{"formula": "NiHfON", "sg": "P21/m", "xc": "DFT-r2SCAN", "absolute value of the spin moment μS at the Ni site (SOC included) [μ_B]": 0.27}